AgTi (P-6m2) | r²SCAN | mean density of states in a window of roughly ±0.2 eV centred on EF: 1.329 states/eV per atom | average Fermi velocity: 2.671 10⁵ m/s
Hf2CS2 (I4/mmm) | LDA (remark: doubtful) | mean density of states in a window of roughly ±0.2 eV centred on EF: 0.088 states/eV per atom
MnV (Pm-3m), [001], [110] shear strain component = +1.8% | AM05 (remark: doubtful) | mean density of states in a window of roughly ±0.2 eV centred on EF: 0.365 states/eV per atom
GaNaS₂ (P-6m2), same cell size and shape as InGaS₂ | PBE+D3(BJ) | mean density of states in a window of roughly ±0.2 eV centred on EF: 0.648 states/eV per atom
TiAs (P63/mmc), +1.5% shear strain between [1-100] and [11-20] | GGA-PBE | mean density of states in a window of roughly ±0.2 eV centred on EF: 0.432 states/eV per atom
AlInPSb (Pmm2) | GGA-PBEsol | mean density of states in a window of roughly ±0.2 eV centred on EF: 0.366 states/eV per atom | average Fermi velocity: 9.437 10⁵ m/s
TiBaS₃ (P6₃/mmc) | LDA | mean density of states in a window of roughly ±0.2 eV centred on EF: 0.275 states/eV per atom
BaSrPb2O6 (P4/mmm) | GGA-PBE (remark: doubtful) | mean density of states in a window of roughly ±0.2 eV centred on EF: 0.100 states/eV per atom
ordered Sn₀.₅Ge₀.₅ (I-4m2), +0.8% isotropic strain within the (001) plane | r²SCAN | mean density of states in a window of roughly ±0.2 eV centred on EF: 0.078 states/eV per atom | E_strained − E_unstrained: 0.852 meV per atom | average in-plane stress (σxx + σyy)/2 (tensile > 0): 0.681 GPa
L12 Cu₃Au (Pm-3m), same cell size and shape as PdCu₃ | PW91 | mean density of states in a window of roughly ±0.2 eV centred on EF: 0.277 states/eV per atom | Voigt–Reuss–Hill shear modulus: 60.51 GPa | isotropic Young's modulus in the Voigt–Reuss–Hill (VRH) scheme: 165.8 GPa | c11: 248.5 GPa | c12: 194.5 GPa | c44: 103.0 GPa [measured: unstrained Cu3Au (L1_2, Pm-3m): C11 187 GPa (single crystal, 298 K); unstrained Cu3Au (fcc, Fm-3m): Young's modulus 114.74 GPa (polycrystal); unstrained Cu3Au (fcc, Pm-3m): C12 138.3 GPa (single crystal, ordered), C44 66.3 GPa (single crystal, ordered)]
NiPtFe (P3m1) | revPBE | mean density of states in a window of roughly ±0.2 eV centred on EF: 0.875 states/eV per atom | average Fermi velocity: 3.977 10⁵ m/s | spin polarisation of the electronic states near the Fermi level: -59.34 % | highest spin moment of any atom: 2.929 Bohr magnetons
rocksalt TiN, -1.5% isotropic strain within the (110) plane | GGA-PBEsol | mean density of states in a window of roughly ±0.2 eV centred on EF: 0.379 states/eV per atom | average Fermi velocity: 7.635 10⁵ m/s